DFT-HSE06 predicts that the Mg-Si pair (Mg_Al–Si_Al) in sapphire (Al₂O₃) (lowest-energy structure taken separately for each charge) (remark: the pair may not be bound; its two charges lie on unlike sites or axes; not checked against measurements) has a transition level above valence band (0/-2) of 7.38 eV, a pressure coefficient of the transition level's height above the valence band (0/-2) of 41 meV/GPa and a pressure coefficient of the transition level's depth below the conduction band (0/-2) of 10 meV/GPa.

DFT-HSE06 gives the Hf-Na pair (Hf_Si–Naᵢ) in alpha-quartz SiO₂ (P3₂21) (spin-polarized, total moment 1 μB at charge state 0 and 0 μB at charge state -1) (remark: one charge is never the lowest (negative U)) a transition level above valence band (0/-1) of 5.83 eV and a transition level below conduction band (0/-1) of 1.99 eV.